{"formula": "delafossite YCuO2", "sg": "R-3m, No. 166", "case": "-1% (11-20) biaxial strain", "xc": "DFT (r2SCAN)", "lattice parameter a [Å]": 3.514, "cell parameter along the c axis [Å]": 16.83, "ρ [g/cm^3]": 5.059, "mean NN distance [Å]": 1.914, "minimum distance from Y to its nearest neighbors [Å]": 2.265, "longest Y bond length in the first coordination shell [Å]": 2.279, "measured": "unstrained YCuO2 (delafossite, R-3m): a = 3.533, c = 17.136 Å"}